r2SCAN run on tetragonal SrAuSi3 (space group I4mm) finished: spectral width of the hyperbolic region = 0.06 eV, C* (CIE L*C*h) = 2, color coordinate L* = 78, a* = -2, colour coordinate b* = 0.00, minimum plasma energy over polarizations = 2.56 eV
PBEsol run on trigonal La3MgTa5O18 (space group P321) finished: ρ = 7.53 g/cc
HSE06 run on tetragonal AgCuI2 (space group P-4m2) finished: theoretical energy gap = 2.34 eV
r2SCAN run on tetragonal LaPd2Si2 (space group I4/mmm) finished: average volume per atom = 18.3 A^3/atom
r2SCAN, from the Fermi surface run on cubic TiRh3 (space group Pm-3m) finished: directionally averaged Drude plasma energy = 6.08 eV
r2SCAN run on monoclinic LiGeI3 (space group Cm) finished: magnetization M = 0.00 μB per atom
r2SCAN+rVV10 run on NaNbS2 (space group R3m) finished: hole effective mass in the heaviest direction = 0.73 m_e, energy separation to the next band at the valence band maximum = 2.75 eV, minimum CB to CB+1 separation ΔE_min around the CBM = 0.82 eV, minimum same-k energy spacing between the topmost valence band and the next near the valence band maximum = 2.66 eV
r2SCAN+rVV10 run on monoclinic LiGeSbTe3 (space group Cc) finished: heat of formation = -0.35 eV/atom
r2SCAN run on monoclinic ScOF (space group P2_1/c) finished: ε_inf = 3.51, wavenumber of the softest optical phonon = 88 1/cm, maximum zone-center phonon frequency with LO-TO splitting = 733 1/cm, largest principal refractive index = 1.94, max. principal BEC of Sc = 3.98 e
PBEsol, Reuss's bound at 300 K run on Na3TmTl4 (space group Im-3m) finished: bulk modulus in the Reuss approximation at 300 K calculated with the PBEsol functional = 30.9 GPa
r2SCAN run on Zr2NbC3 (space group P-3m1) finished: magnetization M = 0.00 μB per atom
r2SCAN+rVV10 run on cubic K2IrTlH6 (space group Fm-3m) finished: ρ = 5.82 g/cc, energy above the lowest-energy combination of other phases = 26 meV atom⁻¹, cohesive energy of the solid = 2.90 eV/atom
r2SCAN, for the best-conducting or the mean polarisation run on hexagonal BaSn3 (space group P6_3/mmc) finished: lowest plasmon excitation energy (polarization-averaged or polarized along the best-conducting direction) = 11.26 eV
r2SCAN run on cubic Li2O (space group Fm-3m) finished: DOS effective mass of electrons mde = 1.12 m_e, effective electron mass mn* in the direction of lowest mass = 0.52 m_e, electron effective mass in the heaviest direction = 0.52 m_e, CB to CB+1 separation ΔE at the CBM k-point = 5.00 eV, hole density-of-states effective mass = 7.14 m_e, mh* along the lightest direction = 2.18 m_e
HSE06 run on tetragonal Ba2HfO4 (space group I4/mmm) finished: average volume per atom = 16.7 A^3/atom
DD-r2SCANH with spin-orbit coupling run on double perovskite Ba2ScNbO6 finished: theoretical energy gap = 4.96 eV